{"formula": "the gas-phase dissociative electron attachment e⁻ + NbF2Cl → NbF2⁻ + Cl", "xc": "B2GP-PLYP-D3(BJ)//ωB97X-D3(BJ)", "remark": "not checked against measurements", "0 K thermochemical threshold energy [eV]": 3.37}
{"formula": "ruthenium (Ru)", "sg": "P63/mmc, no. 194", "case": "substitutional B", "xc": "r2SCAN", "remark": "not checked against measurements", "ΔEf relative to the most stable B site [eV]": 1.01}
{"formula": "wurtzite gallium nitride", "case": "substitutional Ge on the N site, charge 0, spin 1/2, about C1 symmetry, nucleus: Ga with 4 N at 1.92 to 1.95 Å, 5.01 Å from the atom with the most spin", "xc": "HSE06", "⁶⁹Ga quadrupole coupling constant [MHz]": -7.47, "asymmetry parameter of the electric-field-gradient (EFG) tensor": 0.36, "spin density integrated over the atom's Voronoi cell [electrons]": 0.006, "PAW-sphere s spin population of the atom [electrons]": 0.001, "net p-electron spin within the atom's projector augmented-wave sphere [electrons]": 0.004, "integrated d spin density inside the atomic PAW sphere [electrons]": 0.002}
{"formula": "Zr2SnC MAX phase", "sg": "P63/mmc", "case": "r2SCAN structure", "xc": "LAK + Boltzmann transport with a constant relaxation time", "remark": "the same calculation in r2SCAN missed its lab check on Hall coefficients for a constant mean free path; a component's sign depends on the scattering that is assumed", "low-field ordinary Hall constant at 295 K for a field applied along the a direction (positive if hole-like) [×10⁻¹⁰ m³/C]": -3.90, "ordinary Hall resistivity per unit field ρH/B at 295 K for weak B along c (negative for electron-like conduction) [×10⁻¹⁰ m³/C]": -1.03, "ordinary RH at 295 K (low-field limit, directional average, negative if electron-like) [×10⁻¹⁰ m³/C]": -2.94}